Simulation summary

| formula | case | functional | remark | common logarithm of the net per-site reaction rate in s⁻¹ at 150 °C, competition from other reactions ignored | common logarithm of the net per-site reaction rate in s⁻¹ at 250 °C, competition from other reactions ignored | common logarithm of the net per-site reaction rate in s⁻¹ at 350 °C, competition from other reactions ignored | common logarithm of the net per-site reaction rate in s⁻¹ at 450 °C, competition from other reactions ignored |
|---|---|---|---|---|---|---|---|
| amorphous SiO<sub>2</sub> with a surface F density of 4.1 nm⁻² | reaction F* + BuSH → SBu* + HF (BuSH = butanethiol), at a gas pressure of 10 Pa, in a 1.45 nm² simulation cell | transition-state theory on optB88-vdW//r²SCAN+rVV10 | r2SCAN+rVV10 missed its lab check on sticking probabilities; one patch of a glass that a learned potential made; the slab has a lower form; with estimated vibrations | -12.0 | -9.8 | -8.3 | -7.2 |